Calculated properties

Hf3Zr3GaBi2 (P-62m) by DFT (LDA) (remark: doubtful: it includes the strain energy of another functional's geometry) -> Hf6GaBi2–Zr6GaBi2 mixing energy (P-62m endmembers as reference) -40.67 meV/atom
Hf4Zr2GaBi2 (Amm2) by DFT (LDA) (remark: doubtful: it includes the strain energy of another functional's geometry) -> Hf6GaBi2–Zr6GaBi2 mixing energy (P-62m endmembers as reference) -27.20 meV/atom